orthorhombic FeMn3Nb4 in Pmmm was studied in PET-OMat-S (machine-learned potential), where its volume equals 14 Å³/atom.
Within PBEsol, monoclinic Pt3Ru5 in C2/m is found to have a formation energy of 0.1 eV/atom.
trigonal Ti2RuO6 in P312 was studied in r2SCAN, where its lattice constant a equals 4.928 Å, its lattice constant c equals 4.423 Å, its density equals 5.228 g/cm³, its mean distance to the nearest neighbour equals 1.969 Å, its shortest distance from Ru to its first shell of neighbours equals 1.985 Å and its longest distance from Ru to its first shell of neighbours equals 1.985 Å.
rhombohedral ZnPb3Se4 in R-3m was studied in GFN1-xTB (tight binding), where its bulk modulus equals 76 GPa.
Within MACE-MPA-0 (machine-learned potential), orthorhombic RhPdSr6Ba4 in Pmmm is found to have a formation energy of -0.2 eV/atom.
Within MS-B86bl, monoclinic B4N2PAs in Cm is found to have a hole mass (harmonic mean over directions) of 0.298 m_e.
Pb2Mg2SSe3 in P4mm (+3% biaxial strain in the (110) plane, other dimensions held) was studied in PET-OMat-S (machine-learned potential), where its energy relative to the unstrained cell equals 13.26 meV/atom and its mean in-plane stress, positive in tension equals 2.389 GPa.
Au3Cu in Pmmn (+0.8% biaxial strain in the (001) plane) was studied in PBEsol, where its theoretical band gap equals 0.0 eV. As measured, unstrained Au3Cu (ordered L1_2, Pm-3m) has a band gap of 0 eV (metallic, no gap).